First-principles data

rock-salt NbC (Fm-3m), neutral C vacancy by r²SCAN => change of the net moment by a vacancy 0.00 μB